Computed values

Within learned potential, on a structure that it relaxed and DFT didn't, the (001) facet of tetragonal ZrVAs (I4/mmm) is found to have a MLIP adsorption energy of OH (MLIP-relaxed structure) of -1.40 eV, a MLIP adsorption energy of CO (MLIP-relaxed structure) of -1.08 eV and a difference in adsorption energies (OH minus CO) from geometry optimisation with a machine-learning potential of -0.31 eV.
Within learned potential, on a structure that it relaxed and DFT didn't, the (0001) facet of rhombohedral Ni4As3Te2 (R3m) is found to have a MLIP adsorption energy of OH (MLIP-relaxed structure) of 1.42 eV.